DFT results

Calculations on MoTeS on HfSeS with HSE06 with r²SCAN's spin-orbit shift yield a calculated Eg(HfSeS) of 1.411 eV and a calculated Eg(MoTeS) of 1.490 eV.
Calculations on In2Se3-oct on TiNBr with HSE06 with r²SCAN's spin-orbit shift yield a calculated Eg(TiNBr) of 1.597 eV and a calculated Eg(In2Se3-oct) of 1.504 eV.
Calculations on a HfSe3/PtSe2 van der Waals heterostructure with HSE06 with r²SCAN's spin-orbit shift yield a calculated Eg(PtSe2) of 1.741 eV and a calculated Eg(HfSe3) of 1.053 eV.
With HSE06 with r²SCAN's spin-orbit shift, we obtain for an InSe/W0.5Mo0.5S2 van der Waals heterostructure a calculated Eg(Mo0.5W0.5S2) of 2.051 eV and a calculated Eg(InSe) of 2.388 eV.
With HSE06 with r²SCAN's spin-orbit shift, we obtain for a PtSe2/WS2 van der Waals heterostructure a calculated Eg(WS2) of 2.044 eV and a calculated Eg(PtSe2) of 1.741 eV.
Calculations on a ZrNI/MgAl2Se4 van der Waals heterostructure with HSE06 with r²SCAN's spin-orbit shift yield a calculated Eg(MgAl2Se4) of 2.101 eV and a calculated Eg(ZrNI) of 1.168 eV.
With HSE06 with r²SCAN's spin-orbit shift, we obtain for a SnSb2Te4/Sb2Te2Se van der Waals heterostructure a calculated Eg(Sb2Te2Se) of 0.762 eV and a calculated Eg(SnSb2Te4) of 0.585 eV.
Calculations on a WTe2/W0.5Mo0.5Te2 van der Waals heterostructure with HSE06 with r²SCAN's spin-orbit shift yield a calculated Eg(Mo0.5W0.5Te2) of 1.286 eV and a calculated Eg(WTe2) of 1.139 eV.
With HSE06 with r²SCAN's spin-orbit shift, we obtain for a W0.25Mo0.75Te2/HfSe2 van der Waals heterostructure a calculated Eg(HfSe2) of 1.132 eV and a calculated Eg(Mo0.75W0.25Te2) of 1.328 eV.
Calculations on a WSe2/ZrSeS van der Waals heterostructure with HSE06 with r²SCAN's spin-orbit shift yield a calculated Eg(ZrSeS) of 1.376 eV and a calculated Eg(WSe2) of 1.720 eV.
With HSE06 with r²SCAN's spin-orbit shift, we obtain for a HfS3/GeS van der Waals heterostructure a calculated Eg(GeS) of 2.380 eV and a calculated Eg(HfS3) of 1.937 eV.
With HSE06 with r²SCAN's spin-orbit shift, we obtain for an antimonene/ZnPS3 van der Waals heterostructure a calculated Eg(ZnPS3) of 3.430 eV and a calculated Eg(antimonene) of 1.466 eV.
Calculations on a phosphorene/MoSeTe van der Waals heterostructure with HSE06 with r²SCAN's spin-orbit shift yield a calculated Eg(MoSeTe) of 1.592 eV and a calculated Eg(phosphorene) of 1.554 eV.
Calculations on a GaSe/BiI3 van der Waals heterostructure with HSE06 with r²SCAN's spin-orbit shift yield a calculated Eg(BiI3) of 2.164 eV and a calculated Eg(GaSe) of 2.983 eV.
Calculations on a PdS2/MoTe2 van der Waals heterostructure with HSE06 with r²SCAN's spin-orbit shift yield a calculated Eg(MoTe2) of 1.367 eV and a calculated Eg(PdS2) of 2.214 eV.
Calculations on PtTeSe on GaS with HSE06 with r²SCAN's spin-orbit shift yield a calculated Eg(GaS) of 3.297 eV and a calculated Eg(PtTeSe) of 1.131 eV.